| compound | space group | case | theory | remark | result |
|---|---|---|---|---|---|
| aluminium nitride | - | Ge at the Al position adjacent to Zr at the Al position, charge +1, spin 1/2, about Cs symmetry, nucleus: Al with 4 N at 1.87 to 1.92 Å, 2.94 Å from the atom with the most spin, mean of 2 alike | PBEsol on HSE06 geometries | this charge is never the stable one | quadrupole coupling eQVzz/h of ²⁷Al -4.49 MHz; net spin on the atom (in its Voronoi cell) 0.015 electrons |
| theta-Al2O3 | C2/m | Si on Al's site, charge 0, spin 1/2, on the Al site with 4 O at a mean 1.77 Å, about C1 symmetry, nucleus: Al with 4 O at 1.77 to 1.83 Å, 2.56 Å from the atom with the most spin | HSE | this charge is never the stable one | quadrupole coupling eQVzz/h of ²⁷Al 5.90 MHz; field-gradient asymmetry η 0.64; net spin on the atom (in its Voronoi cell) 0.167 electrons; net s spin on the atom (in its PAW sphere) 0.016 electrons; net p spin on the atom (in its PAW sphere) 0.030 electrons; net d spin on the atom (in its PAW sphere) 0.018 electrons |